Calculated properties

monoclinic HfO2, sulfur–titanium defect pair (S_O–Ti_Hf), defect charge +4, O site with CN = 3, C1 point symmetry by PBEsol at r2SCAN's lattice => average S–O bond length over 2 bonds to the defect S 1.590 Å